| crystal | symmetry | case | theory | remark | result |
|---|---|---|---|---|---|
| Si2N2O | Cmc21 | Fe migration by the interstitial mechanism, orthorhombic, charge 0, unpaired electrons: 2 | HSE06 hybrid DFT | - | migration energy (E$_m$) parallel to [0 0 1] 0.52 eV |
| Sr2MgMoO6 | I4/m | (001) surface, ending in MgMoO4 over Sr2O2, from the bulk band edges | HSE06 hybrid DFT | - | electron affinity χ 3.50 eV |
| Bi$_2$RuO$_6$ (20$\bar{1}$) surface | C2/m | O termination above O, O and RuO | r2SCAN meta-GGA | - | perpendicular relaxation of the outermost oxygen atoms away from the slab's central plane 0.29 Å |
| HP2-silicon disulfide | P2$_1$/c | Cl substitutional on S (Cl$_{S}$), site multiplicity 4, Wyckoff letter e, coordinates 0.41 0.14 0.58 | HSE06 hybrid DFT | - | (0/+1) level relative to the valence band maximum 2.54 eV; (0/+1) level's depth below the conduction band minimum 1.32 eV; (−1/0) level relative to the valence band maximum 2.94 eV; (−1/0) level's depth below the conduction band minimum 0.92 eV |
| Ag$_2$SnSe$_3$ | Imm2 | Al substitutional on Sn (Al$_{Sn}$) | r²SCAN+rVV10 with HSE06 band edges | - | (−1/0) level relative to the valence band maximum 0.08 eV; (−1/0) level's depth below the conduction band minimum 0.03 eV |
| Ba$_3$Bi$_2$TeO$_9$ (10$\bar{1}$1) surface | P$\bar{3}$c1 | TeO$_2$ termination above Ba and, on the other side, Ba termination above 2 O | r2SCAN meta-GGA | - | mean surface energy γ 0.72 J/m2; mean direction-averaged surface stress (tensile positive) 0.7 N/m |
| HoAl$_3$(BO$_3$)$_4$ (holmium aluminum borate) | R32 | Be substitutional on B (Be$_{B}$), site multiplicity 9, Wyckoff letter e, coordinates 0.44 0 0.5 | HSE06 hybrid DFT | further charges may be stable; 4f levels left out | (−1/0) level relative to the valence band maximum 0.98 eV; (−1/0) level's depth below the conduction band minimum 6.55 eV |
| double perovskite strontium aluminum niobate | - | vacant Al site (Va$_{Al}$) | r²SCAN with HSE06 band edges | further charges may be stable | N$_{unpaired}$ (q = +3) 0.00; N$_{unpaired}$ (q = +2) 1; N$_{unpaired}$ (q = +1) 0.00; N$_{unpaired}$ (q = -3) 0.00 |
| AgCuS (silver copper sulfide) | Pnma | vacant Cu site (Va$_{Cu}$) | r²SCAN with HSE06 band edges | - | (−1/0) level relative to the valence band maximum 0.03 eV; (−1/0) level's depth below the conduction band minimum 1.19 eV |
| Bi$_2$MgO$_4$ | C2/m | Sm substitutional on Bi (Sm$_{Bi}$), at the defect's most favorable μ limit | r²SCAN with HSE06 band edges | - | defect formation energy at the valence band maximum (q = +2) 0.48 eV; defect formation energy at the valence band maximum (q = +1) 0.32 eV; defect formation energy at the valence band maximum (q = 0) 0.88 eV |
| Mo1.5W0.5B | I4/mcm | random alloy | r2SCAN meta-GGA | The cell didn't keep the structure that is given, since the atoms of one kind of site moved 0.18 Å together, so its values are those of a distorted form | energy of mixing -8.2 meV per atom; interaction parameter Ω -0.066 eV per shared site; crystallographic density D$_x$ 11.2 g/cc; volume expansion relative to Vegard's rule 0.1 % |
| monophosphate tungsten bronze W$_4$O$_{10}$(PO$_4$) | - | (001) face, O termination above WO, O, O and W | r2SCAN meta-GGA | - | γ$_{surf}$ 0.65 J/m2 |